Computed values

β-Si3N4(0001) surface terminated with 6.0 NH2 and 6.0 NH per nm², band of the twist of NH2 bonded to two Si (mixed with the Mo-N stretch of N bonded to Mo and Si; one mode per cell) at the reacting site before the step N-MoCl4* + NH3 → N-MoCl3(NH2)* + HCl (earlier: MoCl5 binds at N-H and loses Cl as HCl; one surface proton had also moved), 1.5 nm² supercell; rev-vdW-DF2 (remark: such values missed their lab check in r2SCAN+rVV10); harmonic wavenumber: 1107 cm-1
(2×1)-reconstructed Si(100) surface with each dimer capped by one OH and one H and all OH on the same side of the row, band of the antisymmetric Si-O stretch of O bonded to two Si (one mode per cell) at the reacting site after the step O-H* + SiMe3(NMe2) → O-SiMe3* + HNMe2, 1.2 nm² supercell; PBEsol (remark: the product may have lower forms); harmonic wavenumber: 1002 cm-1